Simulation summary

[r2SCAN+rVV10] suspended 6-cation-layer-thick membrane cut parallel to the (101) plane of polar orthorhombic HfO2 (Pmn2_1), indexed on a 3.4 × 5.1 × 3.8 Å cell, 1×2 cell, with 1 × (O²⁻ added on the positive face and O²⁻ taken off on the negative face) per 52 Å² cell (remark: not checked against measurements; it may have no barrier to the lower form; only metastable): normalised mid-film polar displacement δ/δ_bulk along the bulk displacement direction = 114 %, mid-film cation–anion polar displacement (in-plane magnitude) = 0.203 Å, out-of-plane cation displacement relative to the anions at the slab centre (towards the positive face) = 0.309 Å